Simulation summary

Q: What does r2SCAN+D3(BJ) give for HfZrSe2Te2 (Pm)?
A: The formation energy from the elements is -1.3 eV per atom.

Q: What does SevenNet-0+D3(BJ) (machine-learned potential) give for orthorhombic ordered Hg₀.₂₅Mg₀.₇₅Se (Amm2)?
A: The formation energy from the elements is -1.0 eV per atom.

Task: estimate the PBEsol result for orthorhombic Ni₂ZrSc (Amm2).
Answer: formation energy from the elements -0.5 eV per atom

Task: estimate the r2SCAN result for La2Cu4Zn3Hg (C222).
Answer: formation energy from the elements -0.2 eV per atom

Task: estimate the BEEF-vdW result for monoclinic SnCu₂Na₂Te₄ (C2/m).
Answer: formation energy from the elements -0.4 eV per atom

Q: What does r2SCAN give for TiPd3Si8 (Pm-3m)?
A: The formation energy from the elements is -0.1 eV per atom.

Q: What does PET-OMat-S (machine-learned potential) give for trigonal Ir₂Ni (P3̄m1)?
A: The formation energy from the elements is 0.0 eV per atom.

Q: What does HSE06 give for rhombohedral Cu₂Ti₂C (R3̄m) (remark: doubtful: it includes the strain energy of another functional's geometry)?
A: The formation energy from the elements is -0.4 eV per atom.